Computed values

Crystal & Case & Theory & Remark & Nuclear quadrupole interaction constant C_Q(¹¹⁵In) [MHz] \\
\hline
non-crystalline InGaZnO$_{4}$ & In atom (bonded to 5 O; to 4 O without the defect; 2.20 Å from the defect) at an O vacancy (charge +2; the missing O was bonded to 3 In and 1 Zn; nearest metals In at 2.2 Å, In at 2.4 Å, Zn at 2.5 Å, In at 2.5 Å and Zn at 3.1 Å) & LAK on r2SCAN geometries & such values missed their lab check, which had only other elements; a learned potential made the glass & 252 \\